Calculated properties

formula & system & theory & remark & result \\
\hline
amorphous SiO2 surface bearing 4.1 OH groups per nm² & reaction O-[C3H9Si]* + Hf(NO3)4 → O-Hf(NO3)3* + [C3H9Si]NO3 at a full inhibitor layer of (dimethylamino)trimethylsilane (bound by SiMe3(NMe2) + H* → SiC3H9* + C2H7N; 2.8 per nm²), less one molecule per cell,, surface cell area 1.45 nm², p = 10 Pa & transition-state theory on optB88-vdW//r²SCAN+rVV10 & not checked against measurements; one patch of a glass that a learned potential made; the slab has a lower form; with estimated vibrations & log10(net TOF / s⁻¹) at 150 °C, without competing reactions -13.4; log10(net TOF / s⁻¹) at 250 °C, without competing reactions -11.4; log10(net TOF / s⁻¹) at 350 °C, without competing reactions -10.1 \\
non-crystalline Si3N4 with 4.3 surface NH2 and 4.3 surface NH per square nanometer & reaction Mo(CO)6 → Mo(CO)5* + CO at a full inhibitor layer of CF3COOH (bound by CF3COOH + NH2* → C2O2F3* + NH3; 3.4 per nm²), surface cell area 1.16 nm², p = 10 Pa & transition-state theory on r²SCAN+rVV10 & not checked against measurements; from a constrained structure, not a true saddle; its edge-sharing tetrahedra may be unusually reactive; one patch of a glass that a learned potential made; the slab has a lower form; with estimated vibrations & log10(net TOF / s⁻¹) at 150 °C, without competing reactions -15.6; log10(net TOF / s⁻¹) at 250 °C, without competing reactions -12.7; log10(net TOF / s⁻¹) at 350 °C, without competing reactions -10.7 \\
amorphous Al2O3 surface bearing 7.2 OH groups per nm² & reaction [C6H6N]* + MoOCl4 → Cl* + [C6H6N]MoOCl3 at a full inhibitor layer of aniline (bound by aniline + OH* → C6H6N* + H2O; 4.5 per nm²), surface cell area 1.11 nm², p = 10 Pa & transition-state theory on rev-vdW-DF2//r²SCAN+rVV10 & not checked against measurements; a higher saddle may lie on the way; from a constrained structure, not a true saddle; in the adsorbed product the ligand only bridges to the surface; one patch of a glass that a learned potential made; the adsorbed precursor is ionized, so this holds only at about one per cell; the constraint may raise the top; the slab has a lower form; with estimated vibrations & log10(net TOF / s⁻¹) at 250 °C, without competing reactions -30.2; log10(net TOF / s⁻¹) at 400 °C, without competing reactions -23.6; log10(net TOF / s⁻¹) at 550 °C, without competing reactions -19.4 \\
W(110) (clean surface) & reaction [CH3O3S]* + MoCl5 → Cl* + [CH3O3S]MoCl4* at a full inhibitor layer of methanesulfonic acid (bound by MeSO3H → CH3SO3* + ½ H2; 6.1 per nm²), less one molecule per cell,, surface cell area 1.48 nm², p = 10 Pa & transition-state theory on optB88-vdW//r²SCAN+rVV10 & not checked against measurements; the product can fall back, so it assumes a further step that takes 1 s; the reference layer relaxed to a lower form; with estimated vibrations & log10(net TOF / s⁻¹) at 250 °C, without competing reactions -15.8; log10(net TOF / s⁻¹) at 400 °C, without competing reactions -12.1; log10(net TOF / s⁻¹) at 550 °C, without competing reactions -11.7 \\
pristine TiN(100) & reaction [C2H6N]* + Ru(EtCp)2 → EtCp* + [C2H6N]Ru(EtCp) (Ru(EtCp)2 = bis(ethylcyclopentadienyl)ruthenium) at a full inhibitor layer of bis(dimethylamino)dimethylsilane (bound by SiMe2(NMe2)2 → SiC4H12N* + C2H6N*; 1.1 per nm²), surface cell area 1.78 nm², p = 10 Pa & transition-state theory on rev-vdW-DF2//r²SCAN+rVV10 & not checked against measurements; from a constrained structure, not a true saddle; the final products' energy is unknown; with estimated vibrations & log10(net TOF / s⁻¹) at 150 °C, without competing reactions -42.7; log10(net TOF / s⁻¹) at 250 °C, without competing reactions -34.7; log10(net TOF / s⁻¹) at 350 °C, without competing reactions -29.2 \\
amorphous HfO2 surface bearing 6.7 OH groups per nm² & reaction [I]* + HfCl4 → Cl* + [I]HfCl3 at a full inhibitor layer of iodoethane (bound by EtI → C2H5* + I*; 1.7 per nm²), surface cell area 1.19 nm², p = 10 Pa & transition-state theory on optB88-vdW//r²SCAN+rVV10 & not checked against measurements; no saddle was found; one patch of a glass that a learned potential made; the adsorbed product is only the whole precursor, with a bridging ligand; the products lie above the transition state; with estimated vibrations & log10(net TOF / s⁻¹) at 150 °C, without competing reactions -15.4; log10(net TOF / s⁻¹) at 250 °C, without competing reactions -8.8; log10(net TOF / s⁻¹) at 350 °C, without competing reactions -5.3 \\
bare Pt(111) & reaction Mo(NtBu)2(NMe2)2 → C12H29MoN4* + H* (by C-H scission; Mo(NtBu)2(NMe2)2 = bis(tert-butylimido)bis(dimethylamido)molybdenum), 1.07 nm² cell, gas at 10 Pa & transition-state theory on r²SCAN+rVV10 & this method missed its lab check on sticking probabilities; its electronic state is in doubt; with estimated vibrations & log10(net TOF / s⁻¹) at 150 °C, without competing reactions 4.1; log10(net TOF / s⁻¹) at 250 °C, without competing reactions 4.1; log10(net TOF / s⁻¹) at 350 °C, without competing reactions 4.1; log10(net TOF / s⁻¹) at 450 °C, without competing reactions 4.0 \\
amorphous Ta2O5 surface bearing 4.7 OH groups per nm² & reaction Ru(tmm)(CO)3 → Ru(tmm)(CO)2* + CO (Ru(tmm)(CO)3 = tricarbonyl(trimethylenemethane)ruthenium) at a full inhibitor layer of aniline (bound by aniline + OH* → C6H6N* + H2O; 3.9 per nm²), surface cell area 1.27 nm², p = 10 Pa & transition-state theory on optB88-vdW//r²SCAN+rVV10 & not checked against measurements; from a constrained structure, not a true saddle; one patch of a glass that a learned potential made; the final products' energy is unknown; the slab has a lower form; with estimated vibrations & log10(net TOF / s⁻¹) at 150 °C, without competing reactions -42.8; log10(net TOF / s⁻¹) at 250 °C, without competing reactions -34.8; log10(net TOF / s⁻¹) at 350 °C, without competing reactions -29.3 \\